With PBEsol+D3, we obtain for MgCdAsCl(11-20) surface in P3m1 (6.6 Å thin film) an ionization potential of 5.01 eV.

Calculations on ferroelectric orthorhombic ZrO2(1 0 0) surface (5.3 Å thin film) with DFT (r2SCAN) yield an ionization potential of 7.62 eV.

With DFT (PBE), we obtain for cubic HgTe(1 1 0) surface in F-43m (4.7 Å thin film) an ionization potential of 5.09 eV. Experiment gives HgTe (F-43m) an ionisation energy of 5.5 eV (photoelectric threshold).

With DFT (PBEsol), we obtain for OsSe2(0 1 0) surface in Pnnm (11.9 Å thin film) an ionization potential of 4.93 eV.

With optB88-vdW, we obtain for a sheet of 1T-HfS2 in P-3m1 (3 layers) an ionization potential of 6.55 eV.

Calculations on Ba2LaSbO6(0 1 0) surface in C2/m (12.1 Å thin film) with DFT (PBEsol) yield an ionization potential of 4.94 eV.

Calculations on Cd5S3Se2(11-20) surface in R3m (8.5 Å thin film) with DFT (PBE) yield an ionization potential of 5.89 eV.

Calculations on Al2PAs(11-20) surface in P3m1 (6.0 Å thin film) with PBE+D2 yield an ionization potential of 5.55 eV.